First-principles data

[PBEsol] KMgBi (space group #129), (100) facet, 7.3-Å-thick slab: specific surface energy = 0.45 J m-2
[LDA] NaCl-type CsF, (110) facet, 12.6-Å-thick slab (remark: doubtful: it includes the strain energy of another functional's geometry): specific surface energy = 0.34 J m-2
[MACE-MPA-0 (machine-learned potential)] GeSi2N4 (space group #11), (010) facet, 4.4-Å-thick slab: specific surface energy = 2.26 J m-2
[SevenNet-l3i5 (machine-learned potential)] orthorhombic NiGe (space group #62), (001) facet, 8.8-Å-thick slab: specific surface energy = 0.98 J m-2